1. Ti3Zn4Ge3O16 [P-1]: DD-RSH-CAM with spin-orbit coupling calculated DD-RSH-CAM minimum direct gap minus fundamental gap 0.18 eV